First-principles data

Formula & Space group & System & Functional & Result \\
\hline
Sb3Te2 & R-3m & neutral Sb vacancy (V_Sb) (6-fold site), 65-site supercell, μ_Te at the Te-rich limit & PBEsol & defect formation energy 1.12 eV \\
Sc3Zn4Si2 & P-62m & (10-10) surface, 11.1 Å film & PBEsol & E_vac − E_F 3.40 eV \\